At the rVV10 level, neutral v_V (7-fold site) in orthorhombic trivanadium heptoxide (Pmmn) (40-atom simulation cell) shows a maximum host-atom displacement of 0.487 Å.

According to DFT (r2SCAN), a neutral Fe interstitial in La2Fe2GeSi (P4mm) (24-atom cell) has a maximum host-atom displacement of 0.272 Å.